BaAs2O6 (C2/c), +1.5% uniaxial strain along [001], other dimensions held / r2SCAN (remark: doubtful) / directional harmonic mean hole mass ⟨1/m_h*⟩⁻¹: 2.125 m_e
BaGe2Ru2 (Fddd), ε_biax = +1.5% in the (010) plane / PET-OMAD-S (machine-learned potential) / energy relative to the unstrained structure: 5.122 meV/atom / avg. in-plane stress (+ = tension): 2.505 GPa
Ga4SSeTe2 (R3m) / HSE06+D3(BJ) / incompressibility: 36 GPa
Ba2CaO6Ta (C2/m) / MS1 / V/N: 15.6 A^3/atom
InTe2 (C2/m) / PET-OMAD-S (machine-learned potential) / V/N: 30.2 A^3/atom
B20 CoSi (P213), +2% uniaxial strain along [111] / HSE06 / computed band gap: 0.00 eV
Al3BPSb3 (R3m) / r2SCAN / electronic DOS in a window of about ±0.2 eV centered on the Fermi energy: 0.081 states/eV per atom
C14H14Cl2HgN2O (P-1) / vdW-DF3-opt1 (remark: doubtful) / electron effective mass: 3.49 m_e
AlInN5Sc3 (R3m), ε_biax = -1.5% in the (10-10) plane / PBEsol / directional harmonic mean hole mass ⟨1/m_h*⟩⁻¹: 0.636 m_e / energy relative to the unstrained structure: 7.347 meV/atom / avg. in-plane stress (+ = tension): -7.165 GPa
Zr2Nb2Si3 (C2/m) / PBEsol / incompressibility: 144 GPa
Ga2Mo3 (P4/mbm), keeping the Mo3Al2 lattice / SOGGA11 / electronic DOS in a window of about ±0.2 eV centered on the Fermi energy: 0.752 states/eV per atom
Ca2GeS4 (P21/m), -2.4% uniaxial strain parallel to [001] / HSE06 / V/N: 22.9 A^3/atom